First-principles data

* W(110) (clean surface), methoxo(methyl)bis(methylcyclopentadienyl)hafnium adsorbed on a full inhibitor layer of trimethoxy(propyl)silane (bound by Si(nPr)(OMe)3 → SiC5H13O2* + CH2O* + ½ H2; 2.0 per nm²), less one molecule per cell,, 1.48 nm² supercell, gas pressure 10 Pa: transition-state theory on rev-vdW-DF2//r²SCAN+rVV10 (remark: not checked against measurements; the reference layer relaxed to a lower form; with estimated vibrations) log10 of the equilibrium fractional coverage of the molecular (non-dissociated) precursor state at 250 °C, ignoring its reactions -1.7
* Ru(0001) (clean surface), (cyclopentadienyl)tris(dimethylamido)hafnium adsorbed on a full inhibitor layer of butanoic acid (bound by nPrCOOH → C4H7O2* + ½ H2; 6.3 per nm²), less one molecule per cell,, 1.57 nm² supercell, gas pressure 10 Pa: transition-state theory on optB88-vdW//r²SCAN+rVV10 (remark: not checked against measurements; with estimated vibrations) log10 of the equilibrium fractional coverage of the molecular (non-dissociated) precursor state at 250 °C, ignoring its reactions -8.1
* amorphous HfO2 surface with an OH density of 6.7 nm⁻², benzenethiol adsorbed, 1.19 nm² supercell, gas pressure 10 Pa: transition-state theory on optB88-vdW//r²SCAN+rVV10 (remark: not checked against measurements; one patch of a glass that a learned potential made) log10 of the equilibrium fractional coverage of the molecular (non-dissociated) precursor state at 250 °C, ignoring its reactions -3.6
* SiO2 (amorphous, Si-CH3 surface density 4.1/nm²), tricarbonyl(trimethylenemethane)ruthenium adsorbed, 1.45 nm² supercell, gas pressure 10 Pa: transition-state theory on ωB97M-V//r²SCAN+rVV10 (remark: not checked against measurements; one patch of a glass that a learned potential made; the slab may have a lower form) log10 of the equilibrium fractional coverage of the molecular (non-dissociated) precursor state at 250 °C, ignoring its reactions -8.2
* Cu(111) (clean surface), tetrakis(dimethylamido)hafnium adsorbed on a full inhibitor layer of pyrrole (bound by pyrrole → C4H4N* + ½ H2; 4.0 per nm²), 1.48 nm² supercell, gas pressure 10 Pa: transition-state theory on optB88-vdW//r²SCAN+rVV10 (remark: not checked against measurements; with estimated vibrations) log10 of the equilibrium fractional coverage of the molecular (non-dissociated) precursor state at 250 °C, ignoring its reactions -5.9
* amorphous Al2O3 with 7.2 OH per nm², MoCl5 adsorbed on a full inhibitor layer of HCOOH (bound by HCOOH + OH* → CHO2* + H2O; 4.5 per nm²), 1.11 nm² cell, gas at 10 Pa: transition-state theory on rev-vdW-DF2//r²SCAN+rVV10 (remark: not checked against measurements; one patch of a glass that a learned potential made; the slab has a lower form; with estimated vibrations) log10 of the equilibrium fractional coverage of the molecular (non-dissociated) precursor state at 400 °C, ignoring its reactions -5.8
* β-Si3N4(0001) surface terminated with 6.0 OH nm⁻² and 6.0 NH nm⁻², tricarbonyl(1,3-cyclohexadiene)ruthenium adsorbed, 1.50 nm² supercell, gas pressure 10 Pa: transition-state theory on r²SCAN+rVV10 (remark: not checked against measurements; the slab has a lower form) log10 of the equilibrium fractional coverage of the molecular (non-dissociated) precursor state at 250 °C, ignoring its reactions -8.3
* clean (100)-oriented TiN surface, HfCl4 adsorbed on a full inhibitor layer of pyridine (bound by pyridine → C5H4N* + ½ H2; 4.5 per nm²), 1.78 nm² supercell, gas pressure 10 Pa: transition-state theory on r²SCAN+rVV10 (remark: not checked against measurements; with estimated vibrations) log10 of the equilibrium fractional coverage of the molecular (non-dissociated) precursor state at 250 °C, ignoring its reactions -9.6
* Mo(110) (clean surface), ethanol adsorbed, 1.12 nm² supercell, gas pressure 10 Pa: transition-state theory on rev-vdW-DF2//r²SCAN+rVV10 (remark: this method missed its lab check on desorption) log10 of the equilibrium fractional coverage of the molecular (non-dissociated) precursor state at 250 °C, ignoring its reactions -4.2